DFT results

r2SCAN meta-GGA predicts that CuFeNiCo in #25 (biaxially strained by -1.5% in the (001) plane) has a N(E) within ~0.2 eV of E<sub>F</sub> of 0.615 states/eV per atom, a spin polarisation in the vicinity of the Fermi level of -51.78 % and a maximum spin magnetic moment on a single atom of 2.849 Bohr magnetons. DFT-LDA gives GaFe<sub>5</sub>Ge<sub>2</sub> in #139 a N(E) within ~0.2 eV of E<sub>F</sub> of 0.546 states/eV per atom, a spin polarisation in the vicinity of the Fermi level of 11.96 %, an isotropic shear modulus μ (Hill approximation) of 122.2 GPa, a Hill-averaged Young's modulus of 315.0 GPa, a c<sub>11</sub> of 374.0 GPa and a c<sub>12</sub> of 189.2 GPa.